O(2×1)/Mo(110) with threefold-hollow adsorption at θ_O = 0.5, C atom (bonded to 3 H and C; C-C 1.53 Å) of intact adsorbed GaEt3, coverage 0.89 per nm² / PBEsol ΔSCF on r²SCAN+rVV10 geometries (remark: not checked against measurements; at best metastable, as a reacted form is lower) / shift in carbon 1s binding energy from that of C bonded to 3 H and C in triethylgallium (TEG) vapor, once the pre-adsorption surface work function is added: -1.24 eV
amorphous InGaZnO4 (cooled at 270 K/ps), O atom (bonded to 2 In and 1 Zn at 1.99 to 2.10 Å), defect-free, quenched sample 6 / HSE06 on r²SCAN geometries (remark: such values missed their lab check; a learned potential made the glass) / C_Q (e²qQ/h) of ¹⁷O: 3.85 MHz